DFT results

When an O atom (of a hydroxyl; neighbours In at 2.06 Å (which has 5 O), In at 2.10 Å (6 O); H at 0.988 Å; 0.99 Å from the defect) at interstitial H (charge +1; as a hydroxyl; nearest metals In at 2.6 Å, In at 2.6 Å, Ga at 2.8 Å, Zn at 3.1 Å and In at 3.1 Å) in underdense amorphous InGaZnO4 of density 5.53 g/cm³ (broadened by 1 eV, energy scale aligned to the experimental peak of ZnO) is calculated with r2SCAN with a full core hole (remark: such values missed their lab check; a learned potential made the glass; includes a lasting rearrangement of the glass), the O K-edge XANES onset energy at σ = 0.25 Mb is 533.02 eV, the centroid energy of the O K-edge absorption spectrum between 528 and 548 eV is 539.47 eV, the O K-edge XAS peak position (1st of 4 peaks) is 537.4 eV, the photon energy of O K-edge absorption peak 2 of 4 is 539.3 eV, the hν at O K-edge XAS peak 3 of 4 is 543.7 eV and the photon energy of the 4th of 4 absorption maxima at the oxygen K edge is 546.9 eV.